Computed values

[PBEsol] ordered Si0.5Ge0.5 (#194): DOS near EF (about ±0.2 eV) = 0.346 states/eV per atom, mean carrier speed at the Fermi energy = 11.72 10⁵ m/s, energy per atom referenced to the I-4m2 structure = 258.8 meV/atom
[PBE] RuHfSn2O6 (#12): DOS near EF (about ±0.2 eV) = 0.353 states/eV per atom, degree of spin polarisation around EF = -82.73 %, largest local magnetic moment (spin contribution) = 1.303 μ_B
[PBE+D3(BJ)] Pt3S2Se4 (P3m1), +0.5% biaxial strain in the (0001) plane (remark: doubtful): DOS near EF (about ±0.2 eV) = 0.188 states/eV per atom
[BLYP] BaPd2PAs (P4mm), +3% shear strain between [001] and [100]: DOS near EF (about ±0.2 eV) = 0.306 states/eV per atom, strain energy per atom = 1.179 meV/atom, shearing stress = 0.477 GPa
[vdW-DF-cx] TiHf2Se6 (#164): DOS near EF (about ±0.2 eV) = 0.130 states/eV per atom
[r²SCAN] alpha-elemental tin (#227): DOS near EF (about ±0.2 eV) = 0.025 states/eV per atom
[PBE] LiScNb2O6 (P4/mmm): DOS near EF (about ±0.2 eV) = 0.564 states/eV per atom
[r2SCAN+rVV10] MoWP2Br2 (#187), at 1 GPa: DOS near EF (about ±0.2 eV) = 0.895 states/eV per atom
[vdW-DF-cx] VNbS4 (P-6m2): DOS near EF (about ±0.2 eV) = 0.656 states/eV per atom, largest local magnetic moment (spin contribution) = 0.969 μ_B
[RPBE] Fe2Hf (#227): DOS near EF (about ±0.2 eV) = 0.705 states/eV per atom, degree of spin polarisation around EF = -2.56 %, largest local magnetic moment (spin contribution) = 1.842 μ_B
[PBEsol+D3(BJ)-ATM] NbRuSr2O6 (#87), -0.75% biaxial strain in the (001) plane: DOS near EF (about ±0.2 eV) = 0.328 states/eV per atom, degree of spin polarisation around EF = -72.79 %, largest local magnetic moment (spin contribution) = 0.565 μ_B, strain energy per atom = 1.390 meV/atom, mean in-plane stress (negative in compression) = -2.545 GPa
[PBE] Sn2C5Si (P3m1): DOS near EF (about ±0.2 eV) = 0.235 states/eV per atom
[LDA] PtZr3 (#194): DOS near EF (about ±0.2 eV) = 1.043 states/eV per atom
[PBE+D3] SnCuO2 (#99), at 2 GPa: DOS near EF (about ±0.2 eV) = 0.436 states/eV per atom, mean carrier speed at the Fermi energy = 3.472 10⁵ m/s
[revPBE] Ca2Li2SbAs (#25): DOS near EF (about ±0.2 eV) = 0.175 states/eV per atom
[revPBE] Fe2P-type Pt2Ge, +2.25% uniaxial strain along [1-100]: DOS near EF (about ±0.2 eV) = 0.216 states/eV per atom